Computed values

Crystal, Symmetry, System, Functional, Remark, Result
anatase TiO2, "I41/amd, #141", "Mg_Ti, net spin 1 μB at charge +1 and 0 μB at charge 0", HISS, the same atoms are lower as another defect; such values missed their lab check, "E(q = +1, Req of q = 0) − E(q = +1, Req of q = +1) 1.62 eV; HR factor, q = +1, starting at the q = 0 geometry 36; ħΩ (charge +1, +1/0 configuration coordinate) 40 meV; E(q = 0, Req of q = +1) − E(q = 0, Req of q = 0) 1.75 eV; HR factor, q = 0, starting at the q = +1 geometry 36; ħΩ (charge 0, +1/0 configuration coordinate) 45 meV"
In1 P1, -, "Sn_In–H_i, charge 0, atom: P with 1 H at 1.44 Å, 3 In at 2.55 Å and 1 Sn at 3.11 Å, 1.4 Å from the defect", r2SCAN, -, P Bader charge q (ground state) -0.13 e; defect-induced change in the Bader charge on phosphorus 0.69 e
AlSb (space group F-43m) doped with 2.7×10²⁰ cm⁻³ Si occupying 1.56% of the Sb sublattice, -, "periodic array of neutral dopants, at the undoped r2SCAN+rVV10 lattice, no spin-orbit coupling", LAK on r²SCAN geometries, not checked against measurements, "Fermi velocity relative to that of the undoped band, corrected for supercell zone folding 0.99; Bloch character of the unfolded band at the Fermi energy 98 %; projection of the band onto Si atoms at the Fermi surface 1.4 %; pre-doping band weight on the replaced atom at EF 1.3 %"
amorphous Ga-Zn-O with Ga:Zn = 2:1, -, "O atom (bonded to 1 Ga and 2 Zn; 3.26 Å from the defect) at interstitial H (charge +1; as a hydroxyl; nearest metals Ga at 2.2 Å, Ga at 2.4 Å, Ga at 2.6 Å, Ga at 3.1 Å and Zn at 3.3 Å)", HSE06 on r²SCAN geometries, such values missed their lab check; a learned potential made the glass, ¹⁷O quadrupolar coupling constant C_Q 5.58 MHz
α-Al2O3, "R-3c, #167", "Tc_Al, in its lowest form at each charge", r2SCAN, not checked against measurements, "relaxation volume at charge -1, Fermi level at the top of the valence band 9.6 Å³; defect relaxation volume in charge state -1 at EF = E_CBM 1.6 Å³"
pristine Ir(111), -, "Si atom (in C8H20N2Si; bonded to 2 N, and to 2 Ir of the surface) of reacted SiH2(NHtBu)2 (split into C8H20N2Si (on Ir) and 2 × H (on Ir)), coverage 0.63 per nm²", PBEsol ΔSCF on r²SCAN+rVV10 geometries, "its lab check passed, but had no case like this; other products may be lower", "EB(Si 2p3/2) (EF = 0, calibrated to one experimental line) 99.98 eV"
wurtzite AlN, P63mc, "Sb on N's site, net spin 1 μB at charge +5 and 0 μB at charge +4, in a metastable form at charge +4", HSE06, one charge is never the lowest (negative U); the spin is unsure; an unsure charge correction; such values missed their lab check, "E(q = +5, Req of q = +4) − E(q = +5, Req of q = +5) 1.18 eV; HR factor, q = +5, starting at the q = +4 geometry 47; ħΩ (charge +5, +5/+4 configuration coordinate) 22 meV; E(q = +4, Req of q = +5) − E(q = +4, Req of q = +4) 1.15 eV; HR factor, q = +4, starting at the q = +5 geometry 61; ħΩ (charge +4, +5/+4 configuration coordinate) 16 meV"
"loss of one Cl atom from adsorbed RhCl(CO)2 to the Rh(211) surface, leaving Rh(CO)2* and Cl*, at an oxygen precoverage of 7.5 atoms per nm²", -, 1.07 nm² cell, RPBE//rev-vdW-DF2, "the layer rearranges into a higher form than its reference, and a lower one may exist; the barrier may be too high, as the path starts above the reactants' lowest state", "ETS − EIS, with the adsorbed reactant as initial state 0.18 eV"
Cr3Si as a non-crystalline solid, -, "melt-quenched, begun with parallel moments, atoms at rest, two spin channels in parallel", PBEsol + Kubo-Greenwood, this method missed its lab check on glasses; spin mixing could raise it; from only one cell; a learned potential made the glass, residual electrical resistivity 142 uOhm cm
Si0.5Ge0.5(100)-(2×1) with the dangling bond of every dimer atom saturated by one Cl, -, "surface Cl atom (bonded to Zn of the adsorbate; 0.8 Å below the adsorbate-free surface's top heavy atom) beside reacted ZnEt2 (split into C2H5ClZn (with Cl from the slab, on Cl) and C2H5 (on Ge)), coverage 0.82 per nm²", r²SCAN ΔSCF on r²SCAN+rVV10 geometries, "its lab check passed, but had no case like this; one random arrangement of the alloy; other products may be lower", "Cl 2p3/2 binding energy (referenced to the vacuum level of the adsorbate-free surface, calibrated to one measured line) 203.97 eV"
rutile GeO2, P42/mnm, "As on Ge's site next to a vacancy of O, charge 0, spin 1/2, about Cs symmetry, nucleus: As with 5 O at 1.90 to 2.00 Å, part of the defect, 2.79 Å from the atom with the most spin", DD-PBE0 on HSE06 geometries, this charge is never the stable one; the isotropic part lacks core polarization, ⁷⁵As isotropic hyperfine coupling constant a_iso 2268 MHz; ⁷⁵As anisotropic hyperfine constant b (A∥ = a + 2b) -9.27 MHz
α-quartz SiO2(10-10) (7.6 vicinal silanols nm⁻²), -, "band of the bend of OH bonded to Si (mixed with the Si-O stretch of OH bonded to Si; the higher in wavenumber of 2 such; one mode per cell) at the reacting site after the step O-H* + HfCl4 → O-HfCl3* + HCl, 1.3 nm² cell", r²SCAN+rVV10, such values missed their lab check in r2SCAN+rVV10; the product may have lower forms, harmonic frequency 1072 cm⁻¹; harmonic vibrational frequency upon H-to-D isotopic substitution 793 cm⁻¹
amorphous InGaZnO_x (In/Ga/Zn molar ratio 3/1/1), -, "O atom (neighbours Zn at 1.99 Å (which has 4 O), In at 2.15 Å (5 O), In at 2.15 Å (5 O), In at 2.17 Å (6 O); 2.56 Å from the defect) at an O vacancy (charge 0; the missing O was bonded to 4 In; nearest metals In at 1.8 Å, In at 2.1 Å, In at 2.4 Å, In at 2.6 Å and In at 3.8 Å)", r²SCAN ΔSCF, not checked against measurements; a learned potential made the glass, O 1s core-level binding energy shift relative to the O average in the defect-free film 0.11 eV
"aqueous cleavage of the Zn-O bond of Zn(OH)(H2O)2-OZn(OH)(H2O)2 (a cluster model of an oxide of In, Ga, Zn or Sn, such as IGZO or ITO) by H2O2 (keeping its O-O bond)", -, "3 further explicit waters, etchant at 1 mol/L, a path on which the metal first binds the new group", ωB97M-V/SMD//B3LYP-D4, "this method missed its lab check; the metal has fewer neighbors than in many solids, so may react far more easily than its film; the metal may hold too few waters; ωB97M-V's barriers on metals are below measured ones; forms with a further bridge, which can be much lower, were left out", log10 of the per-bond transition state theory rate in s⁻¹ at 25 °C in 1 M etchant 7.4
a-Si3N4 with F and NH (rearranged structure), -, "one impact of a neutral 5 eV O atom, incident along the normal, aimed at a point 0.1 Å from the highest Si atom, on a line that passes 0.69 Å from F 0.6 Å above the top and 0.10 Å from Si 0.8 Å below the top, slab at 0 K", r2SCAN, "not checked against measurements; one trajectory, not a mean; a learned potential made the glass", "post-impact energy change, relaxed slab holding the O plus departed species at rest, referenced to the pristine slab plus free projectile -2.79 eV"
bilayer of SnSSe (Se-Sn-S from the bottom) on SnSSe (S-Sn-Se from the bottom) sliding from AbC AcB to AbC BaC stacking, -, "sites lettered from the bottom, anions in capitals", r²SCAN+rVV10, not checked against measurements, interlayer sliding barrier per unit area 1.395 meV Å⁻²; critical shear stress for interlayer sliding 329 MPa; monolayer 2D elastic constant C11 76.1 N/m; monolayer 2D elastic constant C12 18.9 N/m
clean (-111) face of HfO2 in the monoclinic phase, -, "Xe atom (bonded to 2 F) of intact adsorbed XeF2, coverage 0.76 per nm²", r²SCAN+rVV10, "at best metastable, as a reacted form is lower", length of the shortest xenon–fluorine bond 1.96 Å; d_max(Xe–F) 2.10 Å; height above the topmost non-hydrogen atom of the adsorbate-free surface 2.1 Å
As1 Ga1, -, "B_Ga–Ga_As, charge +1, spin 1/2, about Cs symmetry, nucleus: B with 1 Ga at 2.09 Å and 3 As at 2.14 to 2.16 Å, part of the defect, 2.09 Å from the atom with the most spin", r²SCAN on HSE06 geometries, probably depends on the cell's size; in a test radical the isotropic part was over 25% off the all-electron value, isotropic ¹¹B hyperfine coupling constant -9.66 MHz; dipolar hyperfine coupling T of ¹¹B (A∥ = a_iso + 2T) -0.33 MHz
the reaction H2* → 2 H* on Al/Rh-terminated RhAl(110) precovered with 15.8 Al per nm², -, 1.01 nm² cell, optB88-vdW//rev-vdW-DF2, the same calculation in rev-vdW-DF2 missed its lab check on clean surfaces' barriers; the surface itself rearranges; it binds differently on the clean surface, "transition-state destabilisation relative to the clean surface, both energies referenced to the gas (positive = less stable) 1.21 eV"
NiSi2, Fm-3m, Bi on Ni's site, r2SCAN, -, q_Bader(Bi) 0.07 e; μ(Bi) 0 μB; Ω_rel 36.0 Å³; closest Bi-Si contact 2.69 Å
diffusion of subsurface H toward the Mo(100) surface, -, "the most weakly bound atom of an adsorbed layer of 10.1 H atoms/nm² (8 per cell), with the others left on the surface, from its most stable site 2.15 to 4.3 Å deep to that up to 2.15 Å deep, no tunneling", rev-vdW-DF2 + harmonic transition-state theory, not checked against measurements, rate constant at 200 °C expressed as log₁₀(k/s⁻¹) 11.1; rate constant at 300 °C expressed as log₁₀(k/s⁻¹) 11.5; rate constant at 400 °C expressed as log₁₀(k/s⁻¹) 11.7
amorphous InGaZnO_x (In/Ga/Zn molar ratio 2/1/1), -, "In atom (bonded to 6 O at 2.14 to 2.28 Å), defect-free, quenched sample 8", r2SCAN, "such values missed their lab check, which had only other elements; a learned potential made the glass", ¹¹⁵In nuclear quadrupole coupling constant (C_Q) -140 MHz; asymmetry parameter of the nuclear quadrupole interaction 0.50
Co1 Si1, "P213, #198", "bromine hopping between interstitial positions, on the way Br takes a site of Co and pushes that atom out, under 1 bar of Br2, as if the solution stayed dilute and no compound formed", r²SCAN + harmonic transition-state theory, "not checked against measurements; the small cell strains the interstitial, raising its energy; the small cell strains the saddle, raising its energy; one saddle of the network is mostly a move of host atoms, with an assumed prefactor; an unconverged hop may be higher", log10 permeability in atoms/(m·s) at 100 °C -147.4; log10 permeability in atoms/(m·s) at 400 °C -74.2; log10 permeability in atoms/(m·s) at 800 °C -40.3
a-Al2O3/a-InGaZn4O7 stack, -, O atom (bonded to 1 H at 0.97 Å and 2 Al at 1.83 to 1.91 Å; bonded to the added H; 2.6 Å into the amorphous Al2O3 from the interface) at an O vacancy with added 2 H (charge +2; 1.2 Å into the amorphous Al2O3 from the interface) in a stack, r²SCAN ΔSCF on HSE06 geometries, atoms' shifts narrowly missed their lab check; one small model of the interface; includes a wider rearrangement of the stack, O 1s CLS vs. mean BE inside defect-free a-Al2O3 2.00 eV